DFT results

According to PBEsol, Ti4AlSiC2 (space group P-6m2) has a calculated band gap of 0.00 eV.